{"formula": "Ca8Pt", "sg": "Fm-3m", "case": "on the lattice of Ca8Co", "xc": "GGA-PBEsol", "remark": "doubtful", "D(E) averaged from about 0.2 eV below to about 0.2 eV above EF [states/eV per atom]": 0.931}
{"formula": "TiRu4NiAl2", "sg": "R-3m", "xc": "HSE", "D(E) averaged from about 0.2 eV below to about 0.2 eV above EF [states/eV per atom]": 0.348}
{"formula": "Ti5Mo3", "sg": "P4/mmm", "xc": "GGA-PBEsol", "D(E) averaged from about 0.2 eV below to about 0.2 eV above EF [states/eV per atom]": 1.591}
{"formula": "dititanium carbide (Ti2C)", "sg": "P-3m1", "xc": "WC", "D(E) averaged from about 0.2 eV below to about 0.2 eV above EF [states/eV per atom]": 0.800, "average Fermi velocity [10⁵ m/s]": 2.399}